Crystal & Symmetry & System & Functional & Remark & Result \\
\hline
Rb$_{2}$OsF$_{6}$ & No. 164 & - & r²SCAN & - & quadrupole coupling size (Os) 791 MHz; highest NQR line (Os) 398 MHz \\
Sc$_{3}$Ir$_{2}$Pt & No. 123 & - & r²SCAN & - & field gradient Vzz (Ir) 9.09 ×10²¹ V/m²; field gradient's asymmetry (Ir) 0.00; quadrupole coupling size (Ir) 179 MHz; highest NQR line (Ir) 89.7 MHz \\
delafossite YCuO$_{2}$ & No. 166 & Cu on the Y site, in the growth that favours it most & r²SCAN with HSE06 band edges & - & formation energy with Fermi level at valence band top (charge -1) 2.80 eV \\
Mn2Co3Zn & Cmmm & - & r²SCAN + spin-orbit coupling & - & magnetic anisotropy constant 0.22 MJ/m³; magnetic anisotropy energy 0.020 meV per magnetic atom; magnetic anisotropy field 0.32 T; magnetic hardness parameter 0.30; bound on the energy product 367 kJ/m³ \\
FeNiP$_{4}$ & No. 10 & - & r²SCAN + spin-orbit coupling & - & magnetic anisotropy constant 0.027 MJ/m³; magnetic anisotropy energy 0.013 meV per magnetic atom \\
K$_{3}$ScSi$_{2}$O$_{7}$ & No. 194 & at 300 K & r²SCAN & - & frequency below which heat is carried in 100 nm grains (50%) 146 cm-1 \\
MgOs$_{3}$B$_{4}$ & No. 63 & holes in the valence band & r²SCAN + spin-orbit coupling & The undoped crystal's own electrons and holes change the coefficient by 10 μV/K or more up to 10²¹ per cm³ at 300 K, up to 10²¹ at 600 K and up to 10²¹ at 900 K, and the second set's often at heavier doping and lower temperature too. Those values, of which some even have their sign reversed, hang on the overlap, and on giving electrons and holes the same relaxation time. r2SCAN can close a real gap. HSE06 gives these bands no gap & Seebeck coefficient at 600 K (doping 1e+20 per cm³) 0 μV/K; Seebeck coefficient at 600 K (doping 1e+21 per cm³) -4 μV/K \\
Ni$_{2}$AuIn & No. 123 & Au-197 Mossbauer data & r²SCAN & - & quadrupole splitting (Au) -1.20 mm/s; field gradient Vzz (Au) -11.3 ×10²¹ V/m²; field gradient's asymmetry (Au) 0.00 \\